Crystal  Space group  System  Theory  Remark  Result
CaTi2O4-type magnesium aluminate  -  point defect Se_Al, substitution level 1/12  HSE  -  calculated maximum gap around the Fermi energy 2.221 eV; calculated electronic gap between occupied and empty levels 2.221 eV; net spin magnetization integrated over the cell 1 μ_B
Mg-Zn-In compound Mg₅ZnIn₂  C2/m  neutral point defect V_Zn, vs. pure elements, 32 atoms/cell  HSE  doubtful: it includes the strain energy of another functional's geometry  E_form 0.9 eV
GaInGe₂Te₆  P312  -  HSE06+D3(BJ)  -  atomic volume 29 Å3/atom
Sc5AsSe4  Immm  neutral As-on-Se antisite (site 1 of 2), 30-atom cell, from the pure elements  HSE  doubtful: it includes the strain energy of another functional's geometry  E_form 0.0 eV
palladium aluminum silicide (PdAl₄Si)  I4₁/amd  neutral point defect V_Si, 48-atom host supercell  GGA-PBEsol  -  DOS within ~0.4 eV of EF 0.298 states/eV per atom
Pd-Cu-In compound Pd₉CuIn₂  P4/mmm  neutral point defect Cu_Pd (site 2 of 4), 24-atom host supercell  WC  -  DOS within ~0.4 eV of EF 0.777 states/eV per atom
scandium nickel germanide (ScNi₂Ge₂)  I4/mmm  (1 0 0) slab, 3.9 Å thick  BEEF-vdW  -  DOS within ~0.2 eV of EF 0.677 states/eV per atom
BiMnS₂Br  C2/m  -  rev-vdW-DF2  not the ground state  largest atomic spin magnetic moment 4.339 μ_B